Relaxed structures from a DFT study of these cases:
- tetraisopropoxohafnium adsorbed on amorphous HfO2 with 6.7 OH per nm²
- the reaction O-H* + Hf(OiPr)4 → O-Hf(OiPr)3* + iPrOH (Hf(OiPr)4 = tetraisopropoxohafnium) on amorphous HfO2 with 6.7 OH per nm²
- the reaction Hf(OiPr)4 → Hf(OiPr)3* + OiPr* (Hf(OiPr)4 = tetraisopropoxohafnium) on amorphous HfO2 with 6.7 OH per nm²

They can include metastable forms and reference structures, such as a clean host or a free molecule. Learned potentials proposed many of the starting structures, and made any amorphous part.

A slab (C12H56Hf57O130), relaxed in r2SCAN+rVV10 with the first 98 atoms held:
255
Lattice="15.2472 0 0 -0.319 15.6743 0 0 0 35" pbc="T T F"
H 7.604 2.005 6
H -0.179 9.842 6
O 8.225 2.324 6.655
O 0.442 10.161 6.655
H 1.45 0.731 7.021
H 4.524 0.804 7.006
H 8.914 8.568 7.021
H 11.988 8.641 7.006
O 8.821 7.727 7.479
O 1.038 15.564 7.479
O 3.826 1.022 7.627
O 11.291 8.86 7.627
H 10.919 1.131 7.691
H 3.136 8.968 7.691
O 7.547 5.319 7.87
O -0.236 13.156 7.87
O 5.129 7.232 8.066
O 12.593 15.069 8.066
Hf 7.816 3.453 8.209
H 10.625 4.383 8.22
Hf 0.032 11.29 8.209
H 2.842 12.22 8.22
O 5.897 3.012 8.3
O 10.089 3.586 8.312
O 13.361 10.85 8.3
O 2.306 11.423 8.312
O 10.721 0.922 8.61
Hf 7.031 7.106 8.558
O 2.938 8.759 8.61
Hf 14.495 14.944 8.558
O 2.511 3.734 8.75
O 9.975 11.571 8.75
O 11.856 6.194 8.916
Hf 10.344 7.409 8.914
O 4.073 14.031 8.916
Hf 2.561 15.247 8.914
Hf 4.123 2.649 8.981
H 1.353 7.215 8.958
Hf 11.587 10.486 8.981
H 8.817 15.052 8.958
O 14.827 1.235 9.287
O 7.044 9.072 9.287
O 0.89 6.638 9.578
O 8.354 14.475 9.578
O 14.596 4.25 9.751
Hf 4.214 7.455 9.782
O 6.813 12.088 9.751
Hf 11.678 15.292 9.782
O 8.764 6.704 9.932
O 0.981 14.541 9.932
Hf 10.463 2.474 10.042
Hf 2.68 10.312 10.042
O 3.262 1.059 10.13
O 8.433 2.797 10.117
Hf 1.417 4.688 10.109
O 10.726 8.896 10.13
O 0.65 10.634 10.117
Hf 8.881 12.526 10.109
Hf 13.088 5.505 10.356
O 3.423 5.713 10.39
O 6.07 6.754 10.431
Hf 5.305 13.342 10.356
O 10.887 13.55 10.39
O 13.534 14.591 10.431
O 11.571 4.074 10.567
O 3.788 11.911 10.567
O 12.37 1.489 10.836
Hf 14.381 2.308 10.78
O 4.586 9.326 10.836
Hf 6.598 10.145 10.78
O 4.514 3.097 10.872
O 11.978 10.934 10.872
O 10.217 0.44 10.973
O 13.995 7.212 10.951
O 2.434 8.277 10.973
O 6.212 15.049 10.951
O 1.076 2.909 11.216
O 8.54 10.746 11.216
O 6.831 4.718 11.661
Hf 7.788 6.702 11.7
Hf 0.68 7.495 11.69
O 14.295 12.555 11.661
Hf 0.005 14.54 11.7
Hf 8.144 15.332 11.69
Hf 4.758 4.939 11.828
Hf 12.222 12.776 11.828
Hf 2.804 2.056 11.92
Hf 10.268 9.893 11.92
O 0.854 5.526 11.956
O 8.318 13.363 11.956
O 11.955 6.266 12.061
O 4.172 14.104 12.061
O 10.081 2.694 12.168
Hf 8.046 3.218 12.179
O 13.575 4.257 12.203
O 2.298 10.531 12.168
Hf 0.263 11.055 12.179
O 5.792 12.094 12.203
O 1.731 0.35 12.334
O 14.594 0.9 12.269
O 7.279 1.349 12.326
O 9.199 8.185 12.333
O 6.808 8.727 12.266
O 14.742 9.188 12.328
O 1.41 13.027 12.55
O 3.047 4.081 12.594
Hf 11.337 4.377 12.648
O 9.184 5.19 12.566
O 10.503 11.922 12.581
Hf 3.522 12.232 12.634
Hf 3.594 8.731 12.742
Hf 11.35 0.874 12.768
O 4.588 6.865 12.79
Hf 13.143 7.798 12.772
O 12.057 14.713 12.784
Hf 5.357 15.652 12.756
O 4.191 1.224 13.154
O 11.688 9.09 13.156
O 9.622 0.033 13.487
O 12.13 2.603 13.505
O 1.855 7.916 13.468
O 4.347 10.467 13.497
Hf 14.957 4.738 13.603
O 14.574 6.749 13.592
Hf 7.17 12.564 13.608
O 6.736 14.555 13.594
O 7.343 6.662 13.727
O 14.812 14.501 13.723
O 5.152 4.566 13.913
O 12.622 12.388 13.896
Hf 0.563 0.942 13.986
Hf 8.037 8.767 13.988
O 2.176 2.283 14.227
O 9.647 10.111 14.22
O 0.104 11.419 14.248
O 14.928 2.779 14.296
O 7.905 3.535 14.267
O 7.145 10.602 14.259
O 10.675 4.745 14.546
O 2.921 12.66 14.53
Hf 3.08 4.219 14.579
Hf 10.539 12.055 14.561
Hf 5.473 6.686 14.747
Hf 12.936 14.539 14.735
O 1.389 5.277 14.809
Hf 8.743 5.513 14.757
O 4.039 8.376 14.832
O 8.847 13.11 14.808
Hf 0.955 13.351 14.755
O 11.806 0.534 14.882
H 15.014 7.17 14.909
H 7.175 14.943 14.889
O 5.926 1.371 14.953
O 13.367 4.547 14.966
O 13.417 9.255 15.012
O 9.45 7.584 15.059
Hf 5.349 10.147 15.145
O 5.636 12.33 15.115
O 1.647 15.429 15.07
Hf 3.643 1.021 15.151
Hf 13.132 2.326 15.166
Hf 11.138 8.87 15.154
O 12.257 7.105 15.26
O 4.437 14.924 15.329
O 14.249 0.589 15.385
Hf 6.186 3.412 15.373
Hf 2.2 7.294 15.374
O 6.47 8.415 15.398
Hf 13.646 11.281 15.37
O 11.212 13.776 15.546
Hf 9.63 15.111 15.459
O 3.74 5.944 15.622
O 4.11 3.024 15.809
O 6.823 5.355 15.85
O 0.135 7.423 15.832
O 11.564 10.877 15.817
O 7.52 15.174 15.828
O 14.271 13.224 15.859
H 9.406 2.112 16.006
Hf 11.898 5.294 16.063
Hf 4.093 13.096 16.107
O 9.675 1.315 16.474
Hf 6.228 0.317 16.723
O 9.8 5.35 16.698
O 4.201 10.935 16.713
O 1.979 13.143 16.707
O 12.241 3.245 16.804
Hf 13.745 8.186 16.791
O 2.329 8.525 16.951
H 3.478 10.34 16.995
O 6.638 2.416 17.147
O 4.193 0.888 17.241
O 11.674 8.703 17.237
O 14.118 10.314 17.174
H 10.112 12.809 17.335
H 9.437 5.828 17.449
H 1.554 8.595 17.529
H 1.587 13.591 17.461
H 4.155 1.792 17.578
H 11.862 2.687 17.55
O 13.036 6.263 17.58
H 11.608 9.589 17.612
O 5.192 14.093 17.628
O 9.703 14.796 17.611
H 7.368 2.601 17.809
H 14.604 10.49 17.983
H 7.765 13.014 17.959
H 14.145 1.588 18.093
H 13.068 15.664 18.093
C 9.847 13.475 18.162
H 5.763 13.761 18.325
H 13.337 5.946 18.433
O 7.466 0.228 18.454
O 14.878 8.28 18.474
Hf 9.578 0.985 18.598
C 13.725 0.807 18.732
O 11.473 1.661 18.73
H 8.047 4.699 18.726
C 8.529 12.992 18.74
H 11.925 13.728 18.656
O 8.635 2.755 18.765
H -0.078 7.512 18.967
H 8.633 11.965 19.098
C 10.996 13.44 19.151
H 7.052 0.522 19.272
H 10.506 4.523 19.267
H 14.529 0.434 19.37
C 8.43 3.969 19.456
H 11.12 12.43 19.549
C 12.579 1.356 19.566
H 13.276 3.388 19.642
H 8.213 13.628 19.57
C 9.736 4.475 20.04
H 10.81 14.123 19.982
H 6.45 3.381 20.099
H 12.259 0.583 20.28
C 13 2.593 20.342
O 9.56 0.34 20.426
C 7.373 3.772 20.533
H 9.611 5.466 20.482
H 10.082 3.789 20.817
H 13.862 2.379 20.977
H 12.186 2.954 20.971
H 7.142 4.715 21.034
H 7.736 3.062 21.28
H 7.06 14.767 21.281
C 9.022 15.561 21.73
H 9.471 14.56 21.829
H 7.375 0.754 21.906
C 7.527 15.445 21.997
H 11.087 0.897 22.5
H 9.584 1.821 22.646
C 10.021 0.822 22.72
H 7.334 15.066 23.002
H 9.9 0.466 23.745

A slab (C12H56Hf57O130), relaxed in r2SCAN+rVV10 with the first 98 atoms held:
255
Lattice="15.2472 0 0 -0.319 15.6743 0 0 0 35" pbc="T T F"
H 7.604 2.005 6
H -0.179 9.842 6
O 8.225 2.324 6.655
O 0.442 10.161 6.655
H 1.45 0.731 7.021
H 4.524 0.804 7.006
H 8.914 8.568 7.021
H 11.988 8.641 7.006
O 8.821 7.727 7.479
O 1.038 15.564 7.479
O 3.826 1.022 7.627
O 11.291 8.86 7.627
H 10.919 1.131 7.691
H 3.136 8.968 7.691
O 7.547 5.319 7.87
O -0.236 13.156 7.87
O 5.129 7.232 8.066
O 12.593 15.069 8.066
Hf 7.816 3.453 8.209
H 10.625 4.383 8.22
Hf 0.032 11.29 8.209
H 2.842 12.22 8.22
O 5.897 3.012 8.3
O 10.089 3.586 8.312
O 13.361 10.85 8.3
O 2.306 11.423 8.312
O 10.721 0.922 8.61
Hf 7.031 7.106 8.558
O 2.938 8.759 8.61
Hf 14.495 14.944 8.558
O 2.511 3.734 8.75
O 9.975 11.571 8.75
O 11.856 6.194 8.916
Hf 10.344 7.409 8.914
O 4.073 14.031 8.916
Hf 2.561 15.247 8.914
Hf 4.123 2.649 8.981
H 1.353 7.215 8.958
Hf 11.587 10.486 8.981
H 8.817 15.052 8.958
O 14.827 1.235 9.287
O 7.044 9.072 9.287
O 0.89 6.638 9.578
O 8.354 14.475 9.578
O 14.596 4.25 9.751
Hf 4.214 7.455 9.782
O 6.813 12.088 9.751
Hf 11.678 15.292 9.782
O 8.764 6.704 9.932
O 0.981 14.541 9.932
Hf 10.463 2.474 10.042
Hf 2.68 10.312 10.042
O 3.262 1.059 10.13
O 8.433 2.797 10.117
Hf 1.417 4.688 10.109
O 10.726 8.896 10.13
O 0.65 10.634 10.117
Hf 8.881 12.526 10.109
Hf 13.088 5.505 10.356
O 3.423 5.713 10.39
O 6.07 6.754 10.431
Hf 5.305 13.342 10.356
O 10.887 13.55 10.39
O 13.534 14.591 10.431
O 11.571 4.074 10.567
O 3.788 11.911 10.567
O 12.37 1.489 10.836
Hf 14.381 2.308 10.78
O 4.586 9.326 10.836
Hf 6.598 10.145 10.78
O 4.514 3.097 10.872
O 11.978 10.934 10.872
O 10.217 0.44 10.973
O 13.995 7.212 10.951
O 2.434 8.277 10.973
O 6.212 15.049 10.951
O 1.076 2.909 11.216
O 8.54 10.746 11.216
O 6.831 4.718 11.661
Hf 7.788 6.702 11.7
Hf 0.68 7.495 11.69
O 14.295 12.555 11.661
Hf 0.005 14.54 11.7
Hf 8.144 15.332 11.69
Hf 4.758 4.939 11.828
Hf 12.222 12.776 11.828
Hf 2.804 2.056 11.92
Hf 10.268 9.893 11.92
O 0.854 5.526 11.956
O 8.318 13.363 11.956
O 11.955 6.266 12.061
O 4.172 14.104 12.061
O 10.081 2.694 12.168
Hf 8.046 3.218 12.179
O 13.575 4.257 12.203
O 2.298 10.531 12.168
Hf 0.263 11.055 12.179
O 5.792 12.094 12.203
O 1.733 0.351 12.337
O 14.596 0.898 12.269
O 7.28 1.348 12.327
O 9.199 8.185 12.334
O 6.809 8.727 12.266
O 14.742 9.188 12.327
O 1.409 13.028 12.55
O 3.048 4.081 12.595
Hf 11.333 4.378 12.642
O 9.185 5.19 12.561
O 10.504 11.921 12.58
Hf 3.524 12.231 12.634
Hf 3.593 8.73 12.743
Hf 11.349 0.872 12.768
O 4.588 6.865 12.79
Hf 13.143 7.8 12.769
O 12.058 14.714 12.786
Hf 5.356 15.65 12.756
O 4.197 1.232 13.156
O 11.686 9.087 13.157
O 9.621 0.032 13.488
O 12.129 2.605 13.501
O 1.853 7.916 13.468
O 4.348 10.466 13.497
Hf 14.958 4.737 13.604
O 14.566 6.745 13.595
Hf 7.172 12.562 13.606
O 6.738 14.555 13.59
O 7.344 6.662 13.728
O 14.813 14.504 13.726
O 5.154 4.566 13.915
O 12.623 12.388 13.895
Hf 0.566 0.94 13.99
Hf 8.038 8.767 13.99
O 2.178 2.283 14.232
O 9.649 10.111 14.222
O 0.105 11.418 14.247
O 14.928 2.776 14.286
O 7.904 3.544 14.264
O 7.146 10.601 14.26
O 10.684 4.764 14.536
O 2.921 12.658 14.529
Hf 3.083 4.218 14.58
Hf 10.542 12.055 14.56
Hf 5.473 6.686 14.748
Hf 12.938 14.539 14.739
O 1.39 5.276 14.806
Hf 8.745 5.514 14.752
O 4.038 8.376 14.833
O 8.849 13.109 14.799
Hf 0.956 13.349 14.755
O 11.802 0.537 14.881
H 15.012 7.168 14.912
H 7.172 14.938 14.883
O 5.934 1.38 14.963
O 13.38 4.538 14.992
O 13.416 9.252 15.012
O 9.451 7.584 15.062
Hf 5.35 10.148 15.146
O 5.638 12.331 15.113
O 1.651 15.429 15.072
Hf 3.649 1.021 15.154
Hf 13.131 2.326 15.16
Hf 11.14 8.871 15.157
O 12.256 7.106 15.274
O 4.444 14.926 15.314
O 14.247 0.591 15.401
Hf 6.191 3.414 15.38
Hf 2.2 7.293 15.376
O 6.47 8.414 15.399
Hf 13.647 11.278 15.37
O 11.215 13.776 15.545
Hf 9.63 15.107 15.459
O 3.74 5.944 15.623
O 4.115 3.027 15.813
O 0.134 7.421 15.833
O 11.567 10.877 15.817
O 7.52 15.169 15.823
O 6.823 5.359 15.853
O 14.272 13.222 15.858
H 9.488 2.098 16.113
Hf 11.896 5.295 16.066
Hf 4.096 13.102 16.102
O 9.691 1.261 16.543
Hf 6.242 0.322 16.726
O 9.797 5.327 16.698
O 4.205 10.941 16.712
O 1.982 13.143 16.705
O 12.178 3.224 16.775
Hf 13.745 8.182 16.794
O 2.328 8.519 16.954
H 3.481 10.35 16.999
O 4.203 0.89 17.24
O 6.67 2.42 17.153
O 11.675 8.702 17.24
O 14.128 10.31 17.169
H 9.915 12.715 17.188
H 11.732 2.681 17.487
H 9.424 5.781 17.458
H 1.557 8.583 17.538
H 1.592 13.59 17.461
H 4.16 1.794 17.576
O 13.038 6.253 17.586
H 11.61 9.585 17.624
O 5.186 14.103 17.618
O 9.66 14.702 17.607
H 7.604 13.007 17.79
H 7.344 2.612 17.866
H 14.602 10.488 17.984
C 9.7 13.337 18.062
H 7.65 4.965 18.22
H 13.401 5.897 18.398
H 5.714 13.804 18.363
O 7.451 0.227 18.478
O 14.867 8.281 18.48
C 8.342 12.909 18.589
H 11.786 13.393 18.566
H 13.061 15.616 18.614
Hf 9.605 0.857 18.667
O 11.419 1.714 18.768
H 13.328 2.407 18.888
H 8.378 11.864 18.904
O 8.562 2.589 18.965
H -0.118 7.529 19.013
C 10.838 13.129 19.039
H 7.077 0.759 19.191
H 9.821 4.176 19.283
C 7.77 4.833 19.297
H 10.885 12.08 19.34
H 8.038 13.526 19.436
C 12.646 1.778 19.481
C 13.259 0.395 19.601
C 8.843 3.808 19.634
H 6.806 4.506 19.697
H 8.006 5.802 19.745
H 10.705 13.743 19.93
H 14.241 0.448 20.077
H 12.296 15.425 20.202
O 9.62 0.074 20.441
H 12 3.428 20.716
C 12.444 2.437 20.834
C 8.917 3.574 21.134
H 6.842 14.958 21.086
H 11.777 1.83 21.448
H 13.397 2.543 21.357
H 9.645 2.797 21.369
H 7.94 3.254 21.506
H 9.088 14.005 21.473
C 8.933 15.086 21.621
H 9.201 4.489 21.66
C 7.457 15.323 21.91
H 7.592 0.719 22.035
H 10.867 15.368 22.54
H 7.149 14.81 22.823
C 9.815 15.538 22.774
H 9.989 0.929 22.965
H 9.571 14.988 23.686

A slab (C12H56Hf57O130), relaxed in r2SCAN+rVV10 with the first 98 atoms held:
255
Lattice="15.2472 0 0 -0.319 15.6743 0 0 0 35" pbc="T T F"
H 7.604 2.005 6
H -0.179 9.842 6
O 8.225 2.324 6.655
O 0.442 10.161 6.655
H 1.45 0.731 7.021
H 4.524 0.804 7.006
H 8.914 8.568 7.021
H 11.988 8.641 7.006
O 8.821 7.727 7.479
O 1.038 15.564 7.479
O 3.826 1.022 7.627
O 11.291 8.86 7.627
H 10.919 1.131 7.691
H 3.136 8.968 7.691
O 7.547 5.319 7.87
O -0.236 13.156 7.87
O 5.129 7.232 8.066
O 12.593 15.069 8.066
Hf 7.816 3.453 8.209
H 10.625 4.383 8.22
Hf 0.032 11.29 8.209
H 2.842 12.22 8.22
O 5.897 3.012 8.3
O 10.089 3.586 8.312
O 13.361 10.85 8.3
O 2.306 11.423 8.312
O 10.721 0.922 8.61
Hf 7.031 7.106 8.558
O 2.938 8.759 8.61
Hf 14.495 14.944 8.558
O 2.511 3.734 8.75
O 9.975 11.571 8.75
O 11.856 6.194 8.916
Hf 10.344 7.409 8.914
O 4.073 14.031 8.916
Hf 2.561 15.247 8.914
Hf 4.123 2.649 8.981
H 1.353 7.215 8.958
Hf 11.587 10.486 8.981
H 8.817 15.052 8.958
O 14.827 1.235 9.287
O 7.044 9.072 9.287
O 0.89 6.638 9.578
O 8.354 14.475 9.578
O 14.596 4.25 9.751
Hf 4.214 7.455 9.782
O 6.813 12.088 9.751
Hf 11.678 15.292 9.782
O 8.764 6.704 9.932
O 0.981 14.541 9.932
Hf 10.463 2.474 10.042
Hf 2.68 10.312 10.042
O 3.262 1.059 10.13
O 8.433 2.797 10.117
Hf 1.417 4.688 10.109
O 10.726 8.896 10.13
O 0.65 10.634 10.117
Hf 8.881 12.526 10.109
Hf 13.088 5.505 10.356
O 3.423 5.713 10.39
O 6.07 6.754 10.431
Hf 5.305 13.342 10.356
O 10.887 13.55 10.39
O 13.534 14.591 10.431
O 11.571 4.074 10.567
O 3.788 11.911 10.567
O 12.37 1.489 10.836
Hf 14.381 2.308 10.78
O 4.586 9.326 10.836
Hf 6.598 10.145 10.78
O 4.514 3.097 10.872
O 11.978 10.934 10.872
O 10.217 0.44 10.973
O 13.995 7.212 10.951
O 2.434 8.277 10.973
O 6.212 15.049 10.951
O 1.076 2.909 11.216
O 8.54 10.746 11.216
O 6.831 4.718 11.661
Hf 7.788 6.702 11.7
Hf 0.68 7.495 11.69
O 14.295 12.555 11.661
Hf 0.005 14.54 11.7
Hf 8.144 15.332 11.69
Hf 4.758 4.939 11.828
Hf 12.222 12.776 11.828
Hf 2.804 2.056 11.92
Hf 10.268 9.893 11.92
O 0.854 5.526 11.956
O 8.318 13.363 11.956
O 11.955 6.266 12.061
O 4.172 14.104 12.061
O 10.081 2.694 12.168
Hf 8.046 3.218 12.179
O 13.575 4.257 12.203
O 2.298 10.531 12.168
Hf 0.263 11.055 12.179
O 5.792 12.094 12.203
O 1.733 0.351 12.335
O 14.596 0.9 12.269
O 7.279 1.35 12.326
O 9.198 8.186 12.333
O 6.808 8.727 12.266
O 14.741 9.189 12.325
O 3.049 4.08 12.597
Hf 11.337 4.377 12.648
O 9.184 5.191 12.565
O 10.504 11.922 12.581
Hf 3.523 12.231 12.633
O 1.409 13.028 12.55
Hf 3.595 8.73 12.743
Hf 11.349 0.874 12.77
O 4.588 6.864 12.791
Hf 13.143 7.798 12.771
O 12.055 14.714 12.785
Hf 5.357 15.65 12.754
O 4.195 1.23 13.154
O 11.688 9.09 13.157
O 9.62 0.035 13.489
O 12.13 2.604 13.504
O 1.855 7.916 13.467
O 4.347 10.467 13.497
Hf 14.957 4.738 13.603
O 14.574 6.751 13.59
Hf 7.173 12.563 13.605
O 6.739 14.553 13.579
O 7.343 6.662 13.728
O 14.811 14.502 13.724
O 5.154 4.566 13.916
O 12.62 12.394 13.899
Hf 0.565 0.941 13.988
Hf 8.037 8.768 13.988
O 2.179 2.282 14.232
O 9.648 10.113 14.221
O 0.102 11.42 14.248
O 14.93 2.779 14.295
O 7.904 3.539 14.267
O 7.144 10.602 14.259
O 10.676 4.747 14.545
O 2.915 12.655 14.532
Hf 3.082 4.218 14.581
Hf 10.54 12.058 14.562
Hf 5.474 6.687 14.749
Hf 12.931 14.541 14.736
O 1.391 5.278 14.808
Hf 8.744 5.515 14.757
O 4.04 8.377 14.832
O 8.846 13.109 14.807
Hf 0.951 13.352 14.756
O 11.806 0.536 14.881
H 15.013 7.171 14.908
H 7.166 14.937 14.879
O 5.929 1.381 14.962
O 13.368 4.551 14.961
O 13.416 9.257 15.013
O 9.45 7.586 15.058
Hf 5.349 10.148 15.146
O 5.638 12.335 15.111
O 1.653 15.426 15.068
Hf 3.65 1.022 15.151
Hf 13.133 2.327 15.164
Hf 11.139 8.871 15.155
O 12.257 7.107 15.264
O 4.459 14.922 15.312
O 14.25 0.589 15.386
Hf 6.189 3.416 15.378
Hf 2.2 7.294 15.374
O 6.471 8.416 15.4
Hf 13.645 11.282 15.371
Hf 9.62 15.114 15.464
O 3.74 5.945 15.623
O 11.207 13.781 15.553
O 4.112 3.025 15.814
O 0.134 7.423 15.831
O 11.563 10.88 15.819
O 7.507 15.161 15.817
O 6.824 5.357 15.856
O 14.271 13.225 15.861
H 9.41 2.12 15.987
Hf 11.899 5.294 16.063
Hf 4.093 13.102 16.092
O 9.668 1.324 16.464
Hf 6.233 0.33 16.732
O 9.801 5.354 16.696
O 4.197 10.939 16.707
O 1.98 13.151 16.709
O 12.243 3.25 16.797
Hf 13.745 8.187 16.792
O 2.327 8.526 16.949
H 3.472 10.346 16.985
O 6.663 2.403 17.147
O 4.187 0.879 17.24
O 11.673 8.705 17.238
O 14.119 10.315 17.175
H 10.026 12.814 17.332
H 9.437 5.83 17.448
H 11.864 2.69 17.548
H 1.553 8.593 17.529
H 1.585 13.616 17.452
H 4.144 1.777 17.591
O 13.035 6.263 17.582
H 11.609 9.591 17.613
O 5.174 14.092 17.645
O 9.677 14.812 17.619
H 7.37 2.604 17.826
H 14.604 10.49 17.985
H 13.44 0.046 18.116
H 14.162 1.662 18.1
H 7.747 13.066 18.209
C 9.86 13.499 18.17
O 7.474 0.257 18.443
H 13.347 5.938 18.427
O 14.877 8.283 18.474
H 11.978 13.725 18.454
Hf 9.571 1.038 18.599
H 5.154 13.997 18.599
C 13.751 0.88 18.746
O 11.48 1.688 18.709
H 8.008 4.728 18.695
H 7.242 15.012 18.719
O 8.657 2.804 18.757
C 8.604 13.035 18.889
H -0.085 7.518 18.977
C 11.098 13.462 19.043
H 8.722 12.003 19.227
H 10.457 4.626 19.293
H 14.555 0.537 19.401
C 8.393 4.013 19.438
H 11.247 12.458 19.45
C 12.583 1.416 19.559
H 13.24 3.461 19.618
H 8.412 13.653 19.771
H 11.001 14.165 19.874
H 6.418 3.366 20.028
C 9.671 4.558 20.048
H 12.27 0.646 20.279
C 12.969 2.671 20.325
O 9.611 0.342 20.406
C 7.315 3.786 20.487
H 9.508 5.547 20.484
H 10.019 3.885 20.837
H 12.139 3.025 20.936
H 13.826 2.483 20.975
H 7.048 4.723 20.981
H 7.678 3.083 21.241
H 7.153 14.739 21.359
C 9.112 15.589 21.726
H 9.587 14.6 21.837
H 7.451 0.744 21.903
C 7.627 15.454 22.034
H 11.173 0.978 22.434
H 9.653 1.874 22.591
C 10.114 0.886 22.678
H 7.471 15.112 23.059
H 10.022 0.551 23.713
